Computed values

## LiCuNpS3 [Cmcm]
hybrid DFT (HSE06) results
calculated min. direct gap: 2.03 eV

## tetragonal Sc4Ag3Ga [P4/mmm]
DFT (r2SCAN) results
stiffness coefficient c11: 116 GPa
stiffness coefficient c12: 73.4 GPa
stiffness coefficient c13: 76.5 GPa
stiffness coefficient c33: 111 GPa
stiffness coefficient c44: 55.3 GPa
stiffness coefficient c66: 52.1 GPa

## monoclinic CdBeSe2 [Cm]
DFT (r2SCAN) results
stiffness coefficient c46: 7.3 GPa

## trigonal LaSc3Cu8 [P3m1]
DFT (r2SCAN) results
resistivity × MFP, worst axis: 28.1 ×10⁻¹⁶ Ω m²

## triclinic C8H7N9O8 [P-1]
r2SCAN+rVV10 results
dNN(C–H): 1.08 Å
dNN(O–N): 1.22 Å
dNN(C–N): 1.31 Å
nearest-neighbour N–N distance: 1.35 Å
nearest-neighbour C–C distance: 1.38 Å

## monoclinic ordered Y2In0.5Ga0.5 [P21/m]
DFT (r2SCAN) results
N(EF): 0.40 per eV per atom

## MgIn14Sn [Amm2]
DFT (r2SCAN) results
orbital-resolved DOS at EF for In 5s (eV⁻¹ per In atom): 0.13
orbital-resolved DOS at EF for In 5p (eV⁻¹ per In atom): 0.27
orbital-resolved DOS at EF for Sn 5s (eV⁻¹ per Sn atom): 0.090
orbital-resolved DOS at EF for Sn 5p (eV⁻¹ per Sn atom): 0.47

## LiTl3Te2S6 [C2/m]
r2SCAN shifted to the HSE06 gap + spin-orbit coupling results
n(0): 4.19
optical permittivity ε_opt: 17.5
n(589 nm): 4.85
birefringence in the long-wavelength limit: 0.367
birefringence Δn at 589 nm: 0.350
direct absorption onset at α = 1 μm⁻¹: 0.89 eV

## hexagonal CaRh3SnSi [P-6m2]
DFT (r2SCAN) results
average Bader charge of Ca: 1.46 e
average Bader charge of Rh: -0.82 e
average Bader charge of Sn: 0.43 e
average Bader charge of Si: 0.58 e

## trigonal Mn2Rh3Ge [P-3m1]
DFT (r2SCAN) results
slope of ln(magnetic moment) vs. ln(volume): 0.31
K: 195 GPa

## trigonal NiPt3Ag2 [P-3m1]
DFT (r2SCAN) results
bare Drude plasma energy: 6.85 eV
minimum principal-axis bare plasma energy ħω_p,min: 5.50 eV
lowest plasmon excitation energy: 22.32 eV
negative of the ratio of the real to the imaginary part of the permittivity at 633 nm: 0.76
solar absorptivity of the opaque material: 29 %
visible light transmission (VLT) through a 10 nm film: 29 %

## triclinic C8H10Br3NO8Pb [P-1]
r2SCAN+rVV10 results
volume per atom: 11.4 Å^3/atom

## hexagonal Ti2PtP2 [P63/mmc]
DFT (r2SCAN) results
principal EFG component Vzz at the Ti site: 0.00 ×10²¹ V/m²

## tetragonal Ti3Mn2Al [P4/mmm]
DFT (r2SCAN) results
dNN(Ti–Mn): 2.50 Å
dNN(Ti–Al): 2.78 Å

## monoclinic LaZnFeSnO6 [Pc]
r2SCAN+U shifted to the HSE06 gap results
refractive index at 589 nm nearly normal to the ab plane: 2.12
nb(589 nm): 2.13
RI at 589 nm (vibration direction 8° from a): 2.16

## orthorhombic BaFe3(PO4)3 [Imma]
hybrid DFT (HSE06) results
calculated band gap Eg: 1.21 eV

## trigonal TlCaBiCl6 [P-31c]
r2SCAN+rVV10 results
thallium 6s occupation number per atom: 2.0
centroid of the occupied Tl 6s PDOS (E_VBM = 0): -2.86 eV
thallium 6p occupation number per atom: 0.7
bismuth 6s occupation number per atom: 2.0
centroid of the occupied Bi 6s PDOS (E_VBM = 0): -9.15 eV
bismuth 6p occupation number per atom: 1.8

## monoclinic Ho4TiO4Se4 [C2/m]
r2SCAN shifted to the HSE06 gap results
n(0): 2.71
optical permittivity ε_opt: 7.37
n(589 nm): 2.38
birefringence in the long-wavelength limit: 0.665
birefringence Δn at 589 nm: 0.694
direct absorption onset at α = 1 μm⁻¹: 1.22 eV

## monoclinic Ti4Au3Al2 [C2/m]
DFT (r2SCAN) results
resistivity × MFP, worst axis: 31.8 ×10⁻¹⁶ Ω m²

## monoclinic TlScSiS4 [P21/m]
DFT (r2SCAN) results
me*: 1.40 mₑ

## monoclinic C10H6Cl6CuN2 [C2/c]
hybrid DFT (HSE06) results
maximum magnitude of the atomic-sphere moment μ(Cu): 0.67 Bohr magnetons

## orthorhombic Y4C5 [Pbam]
DFT (r2SCAN) results
N(EF): 0.35 per eV per atom

## triclinic C9H5ClN2O2 [P-1]
r2SCAN+rVV10 results
nitrogen 2p occupation number per atom: 3.5
centroid of the occupied N 2p PDOS (E_VBM = 0): -4.00 eV
chlorine 3p occupation number per atom: 5.0
centroid of the occupied Cl 3p PDOS (E_VBM = 0): -3.79 eV

## tetragonal Sc5Co4Si10 [P4/mbm]
DFT (r2SCAN) results
N(EF): 0.44 per eV per atom

## triclinic Ag2AsTeS4 [P1]
r2SCAN+rVV10 results
calculated band gap Eg: 0.00 eV

## cubic Ca3PI3 [I4132]
r2SCAN+rVV10 results
slope of Eg versus pressure: -73.8 meV/GPa
calculated slope of Eg versus the natural logarithm of volume: 2.04 eV
calculated direct-gap volume deformation potential aV: 2.04 eV
K: 27.6 GPa

## Ca4ScTa3N8 [R-3m]
DFT (r2SCAN) results
orbital-resolved DOS at EF for Ca 3d (eV⁻¹ per Ca atom): 0.13
orbital-resolved DOS at EF for Sc 3d (eV⁻¹ per Sc atom): 0.11
orbital-resolved DOS at EF for Ta 5d (eV⁻¹ per Ta atom): 0.52
orbital-resolved DOS at EF for N 2p (eV⁻¹ per N atom): 0.081

## tetragonal ZrNi2Si2 [P4/nmm]
DFT (r2SCAN) results
real relative permittivity (n² − k²) at 633 nm: 7.5
absorptive part ε2 of the complex permittivity for 633 nm light: 20

## monoclinic Tl3AgNp2S6 [C2/m]
r2SCAN+rVV10 results
dNN(Np–S): 2.69 Å
dNN(Ag–S): 2.75 Å
dNN(Tl–S): 3.13 Å

## rhombohedral LiPtF6 [R-3]
hybrid DFT (HSE06) results
calculated min. direct gap: 1.54 eV

## tetragonal BaPdZnIn2 [P4/nmm]
DFT (r2SCAN) results
barium 5p occupation number per atom: 6.0
Ba 5p-band center vs. EF (occupied states): -13.59 eV
palladium 4d occupation number per atom: 9.4
Pd 4d-band center vs. EF (occupied states): -2.96 eV
zinc 3d occupation number per atom: 10
Zn 3d-band center vs. EF (occupied states): -7.30 eV

## SrCaSn(PO4)2 [P21/m]
DFT (r2SCAN) results
K/G: 2.51
vl: 3.95 km s⁻¹
vt: 2.01 km s⁻¹
mean acoustic wave velocity: 2.26 km s⁻¹
Debye temperature (ΘD): 276 K
minimum lattice thermal conductivity κ_min: 0.75 W m-1 K-1